We ran ωB97M-V/SMD//B3LYP-D4 on the splitting of Zn(OH)(H2O)2-OGa(OH)2(H2O) at the Zn-O linkage by aqueous HCl etchant (cluster model for IGZO, ITO and other In, Ga, Zn or Sn oxides) (via initial addition of the incoming ligand to the metal, 1 M etchant as a preformed complex, 3 added explicit waters) (remark: this method missed its lab check; the metal has fewer neighbors than in many solids, so may react far more easily than its film; the metal may hold too few waters; ωB97M-V's barriers on metals are below measured ones; forms with a further bridge, which can be much lower, were left out) and found that its gas-phase electronic part of the Gibbs energy barrier at 25 °C is 37.6 kJ/mol, its continuum solvation part of the Gibbs energy barrier at 25 °C is -21.2 kJ/mol, its zero-point part of the Gibbs energy barrier at 25 °C is -0.2 kJ/mol, its thermal enthalpy part of the Gibbs energy barrier at 25 °C is -1.4 kJ/mol and its entropic (-TΔS) part of the Gibbs energy barrier at 25 °C is 4.0 kJ/mol. When a Ge vacancy paired with O at an interstitial site in germanium-I (ground-state configuration in each charge state) is calculated with DD-r2SCAN, the lowest principal value of the elastic dipole (positive if it expands the crystal) (charge 0) is -11.2 eV, the middle principal value of the elastic dipole (positive if it expands the crystal) (charge 0) is -10.8 eV and the highest principal value of the elastic dipole (positive if it expands the crystal) (charge 0) is 4.0 eV. When the Σ13 (320)[001] symmetric tilt grain boundary in fluorite NiSi2 is calculated with DFT-PBEsol (remark: not checked against measurements; the cut leaves faces that lie above the crystal's plain ones), the work of separation is 2.10 J/m². We ran scalar-relativistic r2SCAN on the Ge–Sn pair (neutral atoms, isolated) (lowest-energy state found, ratio of the interatomic potential to the unscreened nuclear repulsion) (remark: not checked against measurements) and found that its screening function (1.3 Å apart) is 0.00243, its screening function (1.4 Å apart) is 0.00166, its screening function (1.5 Å apart) is 0.00111, its screening function (1.6 Å apart) is 0.000717, its screening function (1.8 Å apart) is 0.000224 and its screening function (2 Å apart) is -4.37e-05. We ran HSE06 ΔSCF on r2SCAN geometries on the nearest metal to an H on metal at interstitial H (charge -1) in amorphous Ga-Zn-O with Ga:Zn = 5:1 (remark: not checked against measurements; a learned potential made the glass; without the cell's charged background, about 0.2 eV higher per unit of positive charge; some sites include a lasting rearrangement of the glass; most sites probably have a lower form) and found that its core-level Ga 2p binding-energy shift (relative to its element's mean in the defect-free film, mean over 7 sites where that is Ga) is -0.26 eV, its core-level Ga 2p binding-energy shift (relative to its element's mean in the defect-free film, lowest of 7 sites where that is Ga) is -0.70 eV, its core-level Ga 2p binding-energy shift (relative to its element's mean in the defect-free film, highest of 7 sites where that is Ga) is 0.17 eV, its core-level Ga 2p binding-energy shift (relative to its element's mean in the defect-free film, mean over the 3 sites where it's bonded to 3 O and 1 H) is -0.04 eV and its core-level Ga 2p binding-energy shift (relative to its element's mean in the defect-free film, mean over the 3 sites where it's bonded to 4 O and 1 H) is -0.44 eV. We ran B2GP-PLYP-D3(BJ)//ωB97X-D3(BJ) on the gas-phase dissociative electron attachment e⁻ + TeH(OMe) → Te(OMe) + H⁻ (remark: not checked against measurements) and found that its thermochemical threshold energy at 0 K is 2.01 eV. We ran PBE0-D3(BJ)//ωB97X-D3(BJ) on the gas-phase dissociative electron attachment e⁻ + GeCl3(NHtBu) → GeCl3⁻ + NHtBu (remark: not checked against measurements) and found that its thermochemical threshold energy at 0 K is -0.51 eV. We ran PBE0-D3(BJ)//ωB97X-D3(BJ) on the gas-phase oxidative addition MoCp2 + NH3 → MoH(NH2)Cp2 (remark: the same calculation in ωB97M-V missed its lab check on transition metals' reaction enthalpies) and found that its reaction enthalpy at 298 K is -34.7 kJ/mol. When Pt5TlSi [P4/mmm] (r2SCAN lattice parameters and atomic positions) is calculated with HSE06 + Boltzmann transport with a constant mean free path (remark: the same calculation in r2SCAN missed its lab check), the apparent carrier density from the size of the mean Hall coefficient at 295 K is 1.44 ×10²² cm⁻³ and the Hall mobility at 295 K per nm of mean free path is 2.93 cm²/(V s). We ran HSE06 ΔSCF on r2SCAN+rVV10 geometries on a Cl atom (bonded to Mo, and to Zn of the surface; Cl-Mo 2.48 Å, Cl-surface Zn 2.42 Å) of intact adsorbed MoO2Cl2 on hydroxylated wurtzite ZnO(0001), with 5.6 bridging OH per nm² (coverage 0.92 per nm²) (remark: not checked against measurements; the slab has an unscreened polarization field; partly dissociated, with a bond stretched by over 18%; a bond of the surface opens) and found that its core-level Cl 2p3/2 binding-energy shift (relative to Cl bonded to Mo in gaseous MoO2Cl2) is -4.09 eV. When the reaction [CH3O3S]* + HfCp(NMe2)3 → NMe2* + [CH3O3S]Hf(C5H5)(NMe2)2* (HfCp(NMe2)3 = (cyclopentadienyl)tris(dimethylamido)hafnium) at a full inhibitor layer of methanesulfonic acid (bound by MeSO3H → CH3SO3* + ½ H2; 5.7 per nm²), less one molecule per cell, on clean (0001) surface of ruthenium (at a gas pressure of 10 Pa, in a 1.57 nm² simulation cell) is calculated with transition-state theory on r2SCAN+rVV10 (remark: not checked against measurements; from a constrained structure, not a true saddle; the final products' energy is unknown; with estimated vibrations), the log10 of the net rate per site in s⁻¹, ignoring competing reactions (150 °C) is -33.9, the log10 of the net rate per site in s⁻¹, ignoring competing reactions (250 °C) is -28.7 and the log10 of the net rate per site in s⁻¹, ignoring competing reactions (350 °C) is -25.2. We ran LC-ωPBE-D3(BJ)/SMD//B3LYP-D4 on the cleavage of the Si–N bond by aqueous OH⁻ in the Si(OH)3-NHCH3 cluster model of SiCN (plus 3 explicit H2O, etchant conc. 1 M, proceeding associatively) (remark: this method missed its lab check; the change with temperature is unreliable; ωB97M-V's Si-N barriers are far below those from measured etch rates) and found that its log10 of the Eyring rate per bond in s⁻¹ (80 °C, 1 mol/L of etchant) is 3.9.